Computed values

At the B2GP-PLYP-D3(BJ)//ωB97X-D3(BJ) level, the gas-phase dissociation InCl(NEtMe) → In(NEtMe) + Cl (remark: not checked against measurements) shows a BDE(0 K) of 2.35 eV.

At the ωB97M-V//ωB97X-D3(BJ) level, the splitting of a free CBr₃I molecule into neutral CBr₂I and Br fragments (remark: not checked against measurements) shows a BDE(0 K) of 2.20 eV.

At the ωB97M-V//ωB97X-D3(BJ) level, the gas-phase dissociation SnEtCl2 → SnEtCl + Cl (remark: not checked against measurements) shows a BDE(0 K) of 2.63 eV.

At the CCSD(T)//ωB97X-D3(BJ) level, the splitting of a free CoBr₂ molecule into neutral CoBr and Br fragments (remark: not checked against measurements) shows a BDE(0 K) of 3.70 eV.

At the B2GP-PLYP-D3(BJ)//ωB97X-D3(BJ) level, the gas-phase dissociation SiMe3(vinyl) → SiMe3 + C2H3 (remark: not checked against measurements) shows a BDE(0 K) of 4.26 eV.

According to B2GP-PLYP-D3(BJ)//ωB97X-D3(BJ), the gas-phase dissociation BiF5 → BiF4 + F (remark: not checked against measurements) has a BDE(0 K) of 2.60 eV.

At the PBE0-D3(BJ)//ωB97X-D3(BJ) level, the splitting of a free AlCl₂(OCH₂CF₃) molecule into neutral AlCl(OCH₂CF₃) and Cl fragments (remark: not checked against measurements) shows a BDE(0 K) of 4.96 eV.

At the ωB97M-V//ωB97X-D3(BJ) level, the gas-phase dissociation YHEt2 → YEt2 + H (remark: not checked against measurements) shows a BDE(0 K) of 3.23 eV.

According to r2SCAN-D4//ωB97X-D3(BJ), cleavage of the Ni(CO)–C₂H₄ bond in gas-phase Ni(C₂H₄)(CO) (remark: not checked against measurements) has a BDE(0 K) of 2.00 eV.

According to ωB97M-V//ωB97X-D3(BJ), the gas-phase dissociation GeF4(PH3) → GeF4 + PH3 (remark: not checked against measurements) has a BDE(0 K) of 0.07 eV.

At the r2SCAN-D4//ωB97X-D3(BJ) level, the gas-phase dissociation BFCl → BCl + F (remark: not checked against measurements) shows a BDE(0 K) of 5.77 eV.

At the PBE0-D3(BJ)//ωB97X-D3(BJ) level, the gas-phase dissociation 4-FC6H4NH2 → C6H4F (SMILES Fc1cc[c]cc1) + NH2 (parent molecule: 4-fluoroaniline) (remark: not checked against measurements) shows a BDE(0 K) of 4.39 eV.